Computed values

With r2SCAN+D3(BJ)-ATM, we obtain for a neutral Ga vacancy (site 2 of 2) in CdGa4O7 [C2/c] (24-atom cell) a net spin moment of the cell of 3 μB and a largest spin moment on one atom of 0.789 μB. With PET-OMat-S (machine-learned potential), we obtain for Li3TaNb2Co3Al3 [Cc, no. 9] an energy of formation of -0.17 eV per atom. Calculations on a neutral Cr vacancy in KCrSeTe [R3m] (28-atom cell) with DFT-PBEsol (remark: doubtful: the moment doesn't fit the electron count, so bands are partly filled on this k-mesh) yield a calculated widest gap near the Fermi level of 0.440 eV and a calculated gap between filled and empty levels of 0.000 eV. Calculations on Ti4MoIr5 [P4/mmm, no. 123] with PET-OMAD-S (machine-learned potential) (remark: without LO-TO splitting) yield a top optical phonon of 302 cm⁻¹. With hybrid DFT (HSE06), we obtain for neutral phosphorus on the arsenic site (site 2 of 3) in GaAl4P2As3 [R3m, no. 160] (70-atom cell, from the pure elements) (remark: doubtful: it includes the strain energy of another functional's geometry) a defect formation energy of -0.23 eV. With DFT-PBEsol, we obtain for the (1 0 0) facet of Ba3Sr2Ca [Cmmm, no. 65] (13.3 Å film) (remark: doubtful) a density of states within about 0.2 eV of the Fermi level of 1.266 states/eV per atom. Calculations on aluminum at the zinc position in Zn2SiO5 [Cm, no. 8] (1 in 8) with hybrid DFT (HSE06) yield a lattice constant a of 7.925 Å, a lattice constant b of 10.96 Å, a lattice constant c of 5.079 Å, a mean distance from the doped site to its 4 nearest neighbours of 1.779 Å and a change in volume per atom of 0.549 %. Calculations on Zr6IrBiSb [P-6, no. 174] with DFT-PBEsol yield a density of states within about 0.4 eV of the Fermi level of 0.819 states/eV per atom and an energy of mixing from Zr6IrSb2 and Zr6IrBi2 in the P-62m structure of -1.111 meV/atom. With WC, we obtain for the (0 1 0) facet of LiMgCl2Br [P21/m, no. 11] (5.6 Å film) (remark: doubtful: it includes the strain energy of another functional's geometry) a surface energy of 0.35 J/m². Calculations on the (1 1 0) facet of TiIrZnGa [F-43m, no. 216] (10.8 Å film) with DFT (r2SCAN) yield a surface energy of 1.62 J/m². With DFT (r2SCAN), we obtain for gold at the magnesium position (13-fold site) in Mg6CoSn2 [P-62m, no. 189] (1 in 18) a density of states within about 0.4 eV of the Fermi level of 0.393 states/eV per atom. Calculations on TiTa2Mo [Immm, no. 71] with PET-MAD-S 1.6 (machine-learned potential) yield a bulk modulus of 157 GPa. Calculations on Cu2In3 [P-3m1, no. 164] with DFT (r2SCAN) yield a density of states within about 0.4 eV of the Fermi level of 0.332 states/eV per atom. Calculations on Ca2Pt3PdZn4 [P-4m2, no. 115] with SCAN+rVV10 yield a density of states within about 0.4 eV of the Fermi level of 0.301 states/eV per atom. Calculations on TaFe3 [Pm-3m, no. 221] with OFR2 yield a density of states within about 0.4 eV of the Fermi level of 0.964 states/eV per atom, a spin polarisation near the Fermi level of -32.45 % and a largest spin moment on one atom of 1.110 μB. With PET-OMat-S (machine-learned potential), we obtain for FePdNi2Pt [P1, no. 1] a volume of 13.0 Å³ per atom. Calculations on 1T-TiTe2 with HSE06+D3(BJ) yield a density of states within about 0.4 eV of the Fermi level of 0.284 states/eV per atom. With hybrid DFT (HSE06), we obtain for In3CuAl3Ge2 [P-62m, no. 189] a calculated band gap of 0.00 eV. With hybrid DFT (HSE06), we obtain for the (11-20) surface of Sc4Zn3Al [R-3m] (9.4 Å film) a work function of 3.88 eV. Calculations on CuHg2AlSe4 [I-4, no. 82] with rVV10 yield a calculated gap between filled and empty levels of 0.000 eV. With r2SCAN+D3(BJ), we obtain for Ba2RuAlO6 [Fm-3m, no. 225] (remark: not the ground state) a largest spin moment on one atom of 1.683 μB. With OFR2, we obtain for a neutral lithium interstitial in CaB2NbO6 [R-3, no. 148] (40-atom cell, from the pure elements) (remark: doubtful: it includes the strain energy of another functional's geometry) a defect formation energy of 0.74 eV. Calculations on Cr2CoC [Pnma] with MACE-MPA-0 (machine-learned potential) yield a bulk modulus of 243 GPa. Calculations on the (10-10) surface of AuCu5 [P-62m] (7.8 Å film) with r2SCAN+SOC (remark: doubtful: it includes the strain energy of another functional's geometry) yield a surface energy of 1.63 J/m². With DFT (r2SCAN), we obtain for the (1 0 0) facet of HgZn4S4Se [Imm2, no. 44] (3.9 Å film) a surface energy of 0.35 J/m². With DFT (r2SCAN), we obtain for silicon at the tellurium position (site 2 of 4) in GeBi4Te7 [P-3m1, no. 164] (1 in 21) a calculated widest gap near the Fermi level of 0.385 eV and a calculated gap between filled and empty levels of 0.000 eV. When undoped GeBi4Te7 (P-3m1) is measured, the band gap is 0.21 eV (electrical resistivity). With DFT (r2SCAN), we obtain for lithium at the vanadium position in MgV2O4 [I41/amd, no. 141] (1 in 8) a density of states within about 0.4 eV of the Fermi level of 0.316 states/eV per atom, a net spin moment of the cell of 0.079 μB and a largest spin moment on one atom of 1.600 μB. Calculations on ordered Cs0.2Rb0.8I [R-3m, no. 166] with DFT (r2SCAN) yield an energy of formation of -1.86 eV per atom. Calculations on a neutral vacancy on the cadmium sublattice (site 1 of 3) in MgCd3S3Se [Pm, no. 6] (32-atom cell) with DFT (r2SCAN) yield a mean outward shift of the defect site's first shell of neighbours of -0.085 Å and a largest shift of a host atom of 0.278 Å. With DFT (LDA), we obtain for a neutral vacancy on the germanium sublattice (site 1 of 3) in ordered Si0.5Ge0.5 [P-6m2, no. 187] (36-atom cell) (remark: doubtful) a net spin moment of the cell of 0.004 μB. With DFT (r2SCAN), we obtain for a neutral B interstitial in Hf3C2Sn [P63/mmc] (36-atom cell, from the pure elements) a defect formation energy of 2.92 eV. Calculations on the (1 0 0) facet of Ru2NiCuAl4 [I4mm, no. 107] (8.0 Å film) with HSE12s yield a work function of 4.95 eV.